First-principles data

Zr4AlN2 (Cmcm) by DFT-r2SCAN -> unscreened plasma frequency ωp from the r²SCAN functional 3.27 eV, 300 K resistivity of 8-nm-wide square nanowires calculated with the r²SCAN functional 29.6 μΩ·cm, ρph(77 K) from Ziman's formula with r2SCAN 4.51 μΩ·cm, τ_Drude (300 K, r2SCAN) 11.1 fs, temperature coefficient of the phonon-limited resistivity at 300 K in r2SCAN 0.408 % per K, ratio of the largest to the smallest principal resistivity calculated with r2SCAN 3.92
Ag2CO3 (P21/m) by DFT-HSE06 -> calculated Eg (direct) 2.66 eV, calculated SOC-corrected band gap 1.87 eV; vs experiment: band gap 2.5 eV (monoclinic)
La3TeS2 (P-3m1) by r2SCAN+rVV10 -> middle principal plasma frequency normalised by the highest 1, total solar absorptance of a smooth, flat surface 46 %
MoFeB (Pnma) by DFT-r2SCAN -> modulus of rigidity 166 GPa, tensile modulus 412 GPa